Computed values

Na2In2Se3S [C2] / r²SCAN+rVV10 / abs(CQ) for In: 117 MHz / highest ν_NQR(In): 19.5 MHz / EFG tensor eigenvalue Vzz for S: -9.77 ×10²¹ V/m² / electric field gradient asymmetry η at the sulfur nucleus: 0.80 / abs(CQ) for S: 16.4 MHz / highest ν_NQR(S): 9.02 MHz
CsNaZn2Br6 [C2/c] / r²SCAN+rVV10 / Cs 5p orbital occupancy per atom: 6.0 / occupied Cs 5p band centre relative to the VBM: -6.53 eV / Zn 3d orbital occupancy per atom: 10 / occupied Zn 3d band centre relative to the VBM: -5.48 eV / Br 4p orbital occupancy per atom: 5.7 / occupied Br 4p band centre relative to the VBM: -1.30 eV
PdAgAu14 [Amm2] / r2SCAN / formation energy: 0.0 eV atom⁻¹
Pd5Te6 [C2/m] / r2SCAN / ħω_p: 4.20 eV / Fermi velocity vF (rms): 5.05 ×10⁵ m/s / ρλ: 15.5 ×10⁻¹⁶ Ω m² / ωp,min: 4.03 eV / maximum plasma frequency: 4.37 eV / product of bulk resistivity and mean free path (ρ0λ) along the optimal axis: 14.3 ×10⁻¹⁶ Ω m²
C12H9Cl3INO [P-1] / r²SCAN+rVV10 / formation energy: -0.1 eV atom⁻¹
MnPt6In [Fm-3m] / r2SCAN / shortest Mn–Pt distance: 2.81 Å / shortest Pt–In distance: 2.81 Å / nearest-neighbour Pt–Pt distance: 2.81 Å
Ba6SbP3 [P2_1/m] / r²SCAN+rVV10 / band-gap shift per unit pressure: -71.3 meV/GPa / computed V(dE_g/dV): 2.14 eV / computed dE_g^dir/d ln V: 2.14 eV / inverse volume compressibility: 30.0 GPa
Y4Pd12In [Im-3m] / r2SCAN / ħω_p: 3.14 eV / Fermi velocity vF (rms): 6.67 ×10⁵ m/s / ρλ: 35.1 ×10⁻¹⁶ Ω m²
Ir2NiGe [Fmmm] / r2SCAN / lightness (L*): 80 / CIELAB red-green coordinate a*: 2 / color parameter b*: 0.00 / chroma (C*ab): 2
Mg6PtIn [R-3m] / r2SCAN / average atomic basin volume of magnesium from Bader analysis: 7.8 Å^3 / average atomic basin volume of platinum from Bader analysis: 56.9 Å^3 / average atomic basin volume of indium from Bader analysis: 51.5 Å^3
Ca2Au5Ga2 [P4/mmm] / r2SCAN / ħω_p: 6.00 eV / Fermi velocity vF (rms): 9.22 ×10⁵ m/s / ρλ: 13.3 ×10⁻¹⁶ Ω m² / ωp,min: 4.66 eV / maximum plasma frequency: 6.57 eV / product of bulk resistivity and mean free path (ρ0λ) along the optimal axis: 11.2 ×10⁻¹⁶ Ω m²
Ba3PdIn3Sn2 [P-62m] / r2SCAN / hyperbolic window width: 0.00 eV / mean interband ε″ (800–2500 nm): 30
Ca2Pt6As [C2/m] / r2SCAN / formation energy: -0.8 eV atom⁻¹
Pt3AgB [Imm2] / r2SCAN / lightness (L*): 80 / CIELAB red-green coordinate a*: 0.00 / color parameter b*: 8 / chroma (C*ab): 8
Pm2Be2GeO7 [P-42_1m] / r2SCAN / formation energy: -3.1 eV atom⁻¹
Sr2VO4 [P2_1/c] / r²SCAN+U / me*: 21.00 m0